DFT results

r²SCAN molecular dynamics gives the recoil ejection of Cl from the surface of Cu(100), with half a layer of Cl in fourfold hollows (c(2×2)) (kick along the outward normal to the Cl atom, which has 4 Cl-Cu bonds to the surface and is outermost, 1.01 nm² cell at 0 K) (remark: not checked against measurements; the fragment may still share charge with the slab where its flight was stopped) a residual outward E$_k$ of escaped Cl (est., E$_{recoil}$ = 3.755 eV) of 0.19 eV.

r²SCAN molecular dynamics predicts that the recoil ejection of Cl from the surface of Si(100)-(2×1), with one H on each dimer atom, then modified (H replaced by Cl: 1.7 per nm²) (kick along the outward normal to the Cl atom, which has 1 Cl-Si bond to the surface and is outermost, 1.18 nm² cell at 0 K) (remark: not checked against measurements) has a residual outward E$_k$ of escaped Cl (est., E$_{recoil}$ = 5.013 eV) of 0.13 eV and a residual outward E$_k$ of escaped Cl (est., E$_{recoil}$ = 6.092 eV) of 1.44 eV.

r²SCAN molecular dynamics predicts that the recoil ejection of Cl from the surface of chlorinated monoclinic HfO2(-111), with 2.3 terminal Cl and 6.9 bridging Cl per nm² (topmost Cl, bonded to 1 surface Hf atom, initial velocity along the outward normal, 1.31 nm² supercell, T = 0 K) (remark: not checked against measurements) has a residual outward E$_k$ of escaped Cl (est., E$_{recoil}$ = 5.472 eV) of 0.26 eV and a residual outward E$_k$ of escaped Cl (est., E$_{recoil}$ = 7.688 eV) of 2.38 eV.

r²SCAN molecular dynamics gives the recoil ejection of Cl from the surface of pristine Ru(0001) after an uptake of 4.0 Cl atoms nm⁻² (Cl knocked outward at 0° to the surface normal, no atom higher, 3 Cl-Ru bonds to the substrate, 0.76 nm² supercell at 0 K) (remark: not checked against measurements) a residual outward E$_k$ of escaped Cl (est., E$_{recoil}$ = 4.087 eV) of 0.13 eV and a residual outward E$_k$ of escaped Cl (est., E$_{recoil}$ = 5.775 eV) of 1.82 eV.

r²SCAN molecular dynamics gives the recoil ejection of Cl from the surface of initially bare TiN(100), then modified (N replaced by 3 Cl: 1.4 per nm²) (topmost Cl, bonded to 1 surface Ti atom, initial velocity along the outward normal, 0.71 nm² supercell, T = 0 K) (remark: not checked against measurements; the fragment may still share charge with the slab where its flight was stopped) a residual outward E$_k$ of escaped Cl (est., E$_{recoil}$ = 4.37 eV) of 0.18 eV.

r²SCAN molecular dynamics gives the recoil ejection of Cl from the surface of Si0.5Ge0.5(100)-(2×1), with one H on each dimer atom, then modified (H replaced by Cl: 6.5 per nm²) (topmost Cl, bonded to 1 surface Ge atom, initial velocity along the outward normal, 1.22 nm² supercell, T = 0 K) (remark: not checked against measurements) a residual outward E$_k$ of escaped Cl (est., E$_{recoil}$ = 4.014 eV) of 0.10 eV and a residual outward E$_k$ of escaped Cl (est., E$_{recoil}$ = 5.276 eV) of 1.51 eV.